First-principles data

Na2CdZn2O4 (C2/m) / DFT (r2SCAN) / field gradient Vzz (Zn): -9.11 ×10²¹ V/m² / field gradient's asymmetry (Zn): 0.28 / quadrupole coupling size (Zn): 26.9 MHz / highest NQR line (Zn): 7.94 MHz
PbMnO3 (P2/c) / r2SCAN+U+rVV10 / field gradient Vzz (Pb): -40.0 ×10²¹ V/m² / field gradient's asymmetry (Pb): 0.34
double perovskite La2ZnPtO6 / DFT (r2SCAN) / field gradient Vzz (La): -11.4 ×10²¹ V/m² / field gradient's asymmetry (La): 0.33 / quadrupole coupling size (La): 56.8 MHz / highest NQR line (La): 12.0 MHz / field gradient Vzz (Zn): -0.61 ×10²¹ V/m² / field gradient's asymmetry (Zn): 0.35
NaCeGa4S8 (Fddd) / DFT (r2SCAN) / field gradient Vzz (Na): 0.27 ×10²¹ V/m² / field gradient's asymmetry (Na): 0.75 / quadrupole coupling size (Na): 0.678 MHz / highest NQR line (Na): 0.370 MHz
Sr2CrN3 (Cmcm) / DFT (r2SCAN) / field gradient Vzz (Sr): 5.25 ×10²¹ V/m² / field gradient's asymmetry (Sr): 0.55 / quadrupole coupling size (Sr): 38.7 MHz / highest NQR line (Sr): 6.29 MHz
Zr5Co4Zn (P4/mmm) / DFT (r2SCAN) / field gradient Vzz (Zn): 0.17 ×10²¹ V/m² / field gradient's asymmetry (Zn): 0.00 / quadrupole coupling size (Zn): 0.513 MHz / highest NQR line (Zn): 0.154 MHz
Fe3Co (P2_1/m) / DFT (r2SCAN) / field gradient Vzz (Co): -1.73 ×10²¹ V/m² / field gradient's asymmetry (Co): 0.93 / quadrupole coupling size (Co): 17.6 MHz / highest NQR line (Co): 3.42 MHz
Ga4SnSe7 (Pc) / r2SCAN+rVV10 / field gradient Vzz (Sn): -13.3 ×10²¹ V/m² / field gradient's asymmetry (Sn): 0.46
C18H17NO4 (P2_1) / r2SCAN+rVV10 / field gradient Vzz (N): -8.13 ×10²¹ V/m² / field gradient's asymmetry (N): 0.08 / quadrupole coupling size (N): 4.02 MHz / highest NQR line (N): 3.09 MHz
ordered Rb0.5K0.5HBr2 (I422) / r2SCAN+rVV10 / field gradient Vzz (Rb): 1.19 ×10²¹ V/m² / field gradient's asymmetry (Rb): 0.00 / quadrupole coupling size (Rb): 3.86 MHz / highest NQR line (Rb): 1.93 MHz / field gradient Vzz (K): 0.46 ×10²¹ V/m² / field gradient's asymmetry (K): 0.00
ordered Zr0.5Ti1.5Mo (P4/mmm) / DFT (r2SCAN) / field gradient Vzz (Zr): -8.52 ×10²¹ V/m² / field gradient's asymmetry (Zr): 0.00 / quadrupole coupling size (Zr): 36.3 MHz / highest NQR line (Zr): 10.9 MHz / field gradient Vzz (Mo): 5.29 ×10²¹ V/m² / field gradient's asymmetry (Mo): 0.00
LaCeAg2O2Se2 (P4mm) / DFT (r2SCAN) / field gradient Vzz (Ag): -1.81 ×10²¹ V/m² / field gradient's asymmetry (Ag): 0.45 / field gradient Vzz (La): 10.2 ×10²¹ V/m² / field gradient's asymmetry (La): 0.09 / quadrupole coupling size (La): 50.6 MHz / highest NQR line (La): 10.8 MHz
BaLaCu2Ge2 (P-3m1) / DFT (r2SCAN) / field gradient Vzz (Ge): -4.74 ×10²¹ V/m² / field gradient's asymmetry (Ge): 0.00 / quadrupole coupling size (Ge): 22.5 MHz / highest NQR line (Ge): 3.74 MHz
SrCaPdAu (Amm2) / DFT (r2SCAN) / field gradient Vzz (Sr): -0.72 ×10²¹ V/m² / field gradient's asymmetry (Sr): 0.84 / quadrupole coupling size (Sr): 5.31 MHz / highest NQR line (Sr): 0.832 MHz / field gradient Vzz (Ca): -0.78 ×10²¹ V/m² / field gradient's asymmetry (Ca): 0.53
Sr3LaCu4O8 (Pmc21) / r2SCAN+U / field gradient Vzz (La): 15.1 ×10²¹ V/m² / field gradient's asymmetry (La): 0.38 / quadrupole coupling size (La): 75.3 MHz / highest NQR line (La): 15.9 MHz
Li3TiV2O6 (P-1) / r2SCAN+U / field gradient Vzz (Ti): -3.60 ×10²¹ V/m² / field gradient's asymmetry (Ti): 0.53 / quadrupole coupling size (Ti): 21.5 MHz / highest NQR line (Ti): 4.47 MHz / field gradient Vzz (V): -4.04 ×10²¹ V/m² / field gradient's asymmetry (V): 0.32